First-principles data

SCAN+rVV10 predicts that Sr3RuFe2Se9 (space group P-3m1, #164) has a calculated energy gap of 0.00 eV.

GGA-PBEsol predicts that Sn4B2TeSe (space group P-6m2, #187) has a N(E) within ~0.2 eV of EF of 0.327 states/eV per atom.

r²SCAN predicts that 2H-YCuO2 has a strong-absorption onset (α = 10 μm⁻¹) of 3.140 eV, a R(589 nm) of 15.77 %, a n(589 nm) of 2.317, an extinction coefficient at 589 nm of 0.000 and a n(193 nm) of 2.073.

HSE predicts that IrF4 (iridium tetrafluoride) (space group Fdd2, #43) (-1% biaxial strain in the (100) plane) has a maximum spin magnetic moment on a single atom of 0.738 μB.

DSH gives Al4ZrGeS10 (space group Amm2, #38) a calculated min. direct gap of 1.723 eV.

GGA-PBEsol predicts that MgAg2SnSe4 (space group I-42m) (+1.5% biaxial strain in the (110) plane, other dimensions held) has a calculated energy gap of 0.00 eV.

GGA-PBEsol predicts that Ca2Cu2ZnO2S2 (space group I4/mmm) (+3% biaxial strain in the (100) plane, other dimensions held) has a conduction-band effective mass of 0.19 m_e.

HSE gives Mg6Pt2Ag (space group P-3m1) a N(E) within ~0.2 eV of EF of 0.303 states/eV per atom.